formula; symmetry; system; experiment; theory; remark; result
A-Gd2O3; -; -3.6% biaxial strain in the (10-10) plane, other dimensions held; unstrained Gd2O3 (Ia-3): band gap = 5.6 eV; HSE06 hybrid DFT; doubtful: the k-points may have missed a band edge, or a crossing of bands; calculated band gap 5.56 eV
MgNb2Ir3; P4/mmm; -; -; HSE06 hybrid DFT; -; lowest optical phonon at the zone centre (negative if imaginary) 76.96 cm⁻¹
Mg2HgZn2O5; R3m; -; -; CHGNet 0.3.0+D3(BJ) (machine-learned potential); -; lowest optical phonon at the zone centre (negative if imaginary) 31.69 cm⁻¹
InFeBr6; P-1; -; -; r2SCAN meta-GGA; -; "hole mass (harmonic mean over directions) 0.781 m_e; highest zone-centre vibration of the computed cell 198.6 cm⁻¹"
LuAgF4; P4/mmm; -; -; SCAN; doubtful: it includes the strain energy of another functional's geometry; formation energy -3.22 eV/atom
VPd2Al; Fm-3m; -; -; SevenNet-0 (machine-learned potential); "not the ground state; without LO-TO splitting"; highest zone-center phonon frequency 197 cm-1
YOs2P2; I4/mmm; -; -; r2SCAN+rVV10; -; density of states within about 0.2 eV of the Fermi level 0.292 states/eV per atom
Cd2SiGeP4; I-4; -; -; B3PW91; -; calculated band gap 2.51 eV